Compound	Case	Method	Remark	Result
α-cristobalite SiO2(101) with 4.9 single silanols per nm²	etch step (*CH2)SiF2(CH3) + HF(g) + H2O(g) → *CH3 + H2O(g) + SiF3(CH3)(g) (HF breaking the last Si-C back bond, with H2O as the proton's relay), 1.63 nm² cell	ωB97M-V//r2SCAN+rVV10	not checked against measurements	co-adsorption energy of both molecules before reaction (negative if bound) -1.17 eV; reaction energy (from the separated reactants to the separated products) -1.15 eV; reaction energy (from the separated reactants to the adsorbed products, before desorption) -2.13 eV; desorption energy of both gaseous products 0.98 eV
Ge(100)-(2×1), with one OH and one H on each dimer, and every OH on the same side of the row	etch step (*Ge)2(*GeH)Ge(OH) + H2O(g) + H2O(g) → (*Ge)(*GeH)Ge(OH)2 + *GeH + H2O(g) (H2O breaking the Ge-Ge back bond, with a second H2O as the proton's relay), at the Ge that starts bonded to O at 1.80, Ge at 2.44, Ge at 2.45 and Ge at 2.52 Å, whose 2.45 Å bond breaks, 1.28 nm² cell	rev-vdW-DF2//r2SCAN+rVV10	not checked against measurements	co-adsorption energy of both molecules before reaction (negative if bound) -1.37 eV; reaction energy (from the separated reactants to the separated products) 0.20 eV; reaction energy (from the separated reactants to the adsorbed products, before desorption) -0.25 eV; desorption energy of the gaseous product 0.45 eV
β-phase Si3N4 (0001) surface functionalized with OH at 6.0 groups/nm² and NH at 6.0 groups/nm²	etch step (*N)2(*NH)SiF + HF(g) + HF(g) → (*N)(*NH)SiF2 + *NH + HF(g) (HF breaking the Si-N back bond (to *N), with a second HF as the proton's relay), 1.50 nm² cell	HSE06-D3(BJ)//r2SCAN+rVV10 with a CCSD(T) cluster correction	not checked against measurements; the surface is metastable, as it has a lower form	co-adsorption energy of both molecules before reaction (negative if bound) -0.92 eV
Cl-terminated rutile TiO2(110) with terminal and bridging chlorine coverages of 2.6 and 2.6 nm⁻², respectively	etch step *TiCl + *O + HF(g) + H2O(g) → *TiCl-F + *O-H + H2O(g) (HF splitting its H-F bond over TiCl and O, with H2O as the proton's relay), 1.15 nm² cell	RPBE//r2SCAN+rVV10	not checked against measurements; includes the strain of a crowded layer; sensitive to the slab's thickness	co-adsorption energy of both molecules before reaction (negative if bound) -0.52 eV
iodine-passivated Si(100)-2×1 surface with one iodine atom on each dimer atom	etch step (*Si)2(*SiI)SiI + H2O(g) + H2O(g) → (*Si)2(*SiI)Si(OH) + HI(g) + H2O(g) (H2O replacing I, with a second H2O as the proton's relay), 1.18 nm² cell	HSE06-D3(BJ)//r2SCAN+rVV10 with a CCSD(T) cluster correction	not checked against measurements; includes the strain of a crowded layer	co-adsorption energy of both molecules before reaction (negative if bound) -0.54 eV; reaction energy (from the separated reactants to the separated products) 0.11 eV